DFT results

La3IrIn (space group Cmmm, no. 65) by r²SCAN → La 5d projected DOS at the Fermi level (states/eV per La atom) 0.64, La 4f projected DOS at the Fermi level (states/eV per La atom) 0.076, Ir 5d projected DOS at the Fermi level (states/eV per Ir atom) 0.15, In 5s projected DOS at the Fermi level (states/eV per In atom) 0.013, In 5p projected DOS at the Fermi level (states/eV per In atom) 0.31
HfMoFe4 (space group F-43m) by r²SCAN → Hf 5d projected DOS at the Fermi level (states/eV per Hf atom) 0.56, Mo 4d projected DOS at the Fermi level (states/eV per Mo atom) 1.71, Fe 3d projected DOS at the Fermi level (states/eV per Fe atom) 0.52
Ca4C3S (space group P1) by r²SCAN → Ca 3d projected DOS at the Fermi level (states/eV per Ca atom) 0.047, C 2p projected DOS at the Fermi level (states/eV per C atom) 0.010, S 3p projected DOS at the Fermi level (states/eV per S atom) 0.004
Zr2PTe (space group P63/mmc, no. 194) by r²SCAN → Zr 4d projected DOS at the Fermi level (states/eV per Zr atom) 0.63, P 3p projected DOS at the Fermi level (states/eV per P atom) 0.052, Te 5s projected DOS at the Fermi level (states/eV per Te atom) 0.012, Te 5p projected DOS at the Fermi level (states/eV per Te atom) 0.11
UIr2Si2 (space group I4/mmm, no. 139) by r²SCAN → U 6d projected DOS at the Fermi level (states/eV per U atom) 0.39, U 5f projected DOS at the Fermi level (states/eV per U atom) 0.72, Ir 5d projected DOS at the Fermi level (states/eV per Ir atom) 0.23, Si 3p projected DOS at the Fermi level (states/eV per Si atom) 0.10
Y6Bi3Sb2Se (space group C2/m, no. 12) by r2SCAN+rVV10 → Y 4d projected DOS at the Fermi level (states/eV per Y atom) 0.31, Bi 6s projected DOS at the Fermi level (states/eV per Bi atom) 0.001, Bi 6p projected DOS at the Fermi level (states/eV per Bi atom) 0.070, Sb 5s projected DOS at the Fermi level (states/eV per Sb atom) 0.002, Sb 5p projected DOS at the Fermi level (states/eV per Sb atom) 0.061, Se 4p projected DOS at the Fermi level (states/eV per Se atom) 0.035
TiFeP (space group Pnma) by r²SCAN → Ti 3d projected DOS at the Fermi level (states/eV per Ti atom) 0.78, Fe 3d projected DOS at the Fermi level (states/eV per Fe atom) 0.78, P 3p projected DOS at the Fermi level (states/eV per P atom) 0.079
Sc2Pd9Pt (space group P4/mmm, no. 123) by r²SCAN → Sc 3d projected DOS at the Fermi level (states/eV per Sc atom) 0.20, Pd 4d projected DOS at the Fermi level (states/eV per Pd atom) 0.66, Pt 5d projected DOS at the Fermi level (states/eV per Pt atom) 0.85
TaPd8Au2 (space group C2/m, no. 12) by r²SCAN → Ta 5d projected DOS at the Fermi level (states/eV per Ta atom) 0.50, Pd 4d projected DOS at the Fermi level (states/eV per Pd atom) 0.21, Au 5d projected DOS at the Fermi level (states/eV per Au atom) 0.087
Li5URh6 (space group Cmmm, no. 65) by r²SCAN → U 6d projected DOS at the Fermi level (states/eV per U atom) 0.31, U 5f projected DOS at the Fermi level (states/eV per U atom) 0.58, Rh 4d projected DOS at the Fermi level (states/eV per Rh atom) 0.54
Mn6AlGe (space group P4/mmm, no. 123) by r²SCAN → Mn 3d projected DOS at the Fermi level (states/eV per Mn atom) 0.48, Al 3p projected DOS at the Fermi level (states/eV per Al atom) 0.25, Ge 4s projected DOS at the Fermi level (states/eV per Ge atom) 0.018, Ge 4p projected DOS at the Fermi level (states/eV per Ge atom) 0.18
TiV8W3 (space group P3m1, no. 156) by r²SCAN → Ti 3d projected DOS at the Fermi level (states/eV per Ti atom) 0.28, V 3d projected DOS at the Fermi level (states/eV per V atom) 0.56, W 5d projected DOS at the Fermi level (states/eV per W atom) 0.24
Mg3Hf2Ni2 (space group Cmmm, no. 65) by r²SCAN → Hf 5d projected DOS at the Fermi level (states/eV per Hf atom) 0.63, Ni 3d projected DOS at the Fermi level (states/eV per Ni atom) 0.22
Cu2AsTeSe2 (space group Cmc21, no. 36) by r²SCAN → Cu 3d projected DOS at the Fermi level (states/eV per Cu atom) 0.46, As 4s projected DOS at the Fermi level (states/eV per As atom) 0.12, As 4p projected DOS at the Fermi level (states/eV per As atom) 0.12, Te 5s projected DOS at the Fermi level (states/eV per Te atom) 0.006, Te 5p projected DOS at the Fermi level (states/eV per Te atom) 0.78, Se 4p projected DOS at the Fermi level (states/eV per Se atom) 0.60
LaPd2Si2 (space group I4/mmm, no. 139) by r²SCAN → La 5d projected DOS at the Fermi level (states/eV per La atom) 0.61, La 4f projected DOS at the Fermi level (states/eV per La atom) 0.069, Pd 4d projected DOS at the Fermi level (states/eV per Pd atom) 0.32, Si 3p projected DOS at the Fermi level (states/eV per Si atom) 0.35
NiRhSn2 (space group P-3m1, no. 164) by r²SCAN → Ni 3d projected DOS at the Fermi level (states/eV per Ni atom) 0.40, Rh 4d projected DOS at the Fermi level (states/eV per Rh atom) 0.43, Sn 5s projected DOS at the Fermi level (states/eV per Sn atom) 0.054, Sn 5p projected DOS at the Fermi level (states/eV per Sn atom) 0.35